| Crystal | Space group | Case | Method | Calculated E$_{gap}$ [eV] | observed |
|---|---|---|---|---|---|
| 10H-ZnS | P6$_{3}$mc | under biaxial strain of +0.75% in the (11$\bar{2}$0) plane | GLLB-SC | 3.55 | ZnS (phase not stated): band gap 3.8 eV (n-type) |
| CdScAsS | R3m | - | evGW@r²SCAN | 2.42 | - |
| W$_{5}$Fe | P4/mmm | - | HSE06 hybrid DFT | 0.00 | - |
| Ti3ZrC2As2 | P3m1 | on the lattice of Ti3TaC2As2 | HSEsol+SOC | 0.00 | - |
| SnSi$_{3}$ | Cmcm | -3% equibiaxial strain in (001), other strain components zero | AM05 | 0.00 | - |
| TaW$_{5}$ | P$\bar{1}$ | - | HSE06 hybrid DFT | 0.00 | - |
| K2YBiSe3S | Pm | - | HSE06 hybrid DFT | 2.62 | - |
| IrPtAl$_{2}$ | Cmme | - | LDA (VWN) | 0.00 | - |
| Hf$_{2}$Zr$_{4}$Ga$_{3}$N$_{3}$ | P1 | - | GAM | 0.00 | - |
| Be$_{2}$Zn$_{2}$Se$_{3}$S | Cm | - | r²SCAN+D3(BJ) | 2.98 | - |
| Zr2C | C2/m | - | HSE06 hybrid DFT | 0.00 | - |
| TiNbWN$_{3}$ | Cm | - | DFT (PBEsol) | 0.00 | - |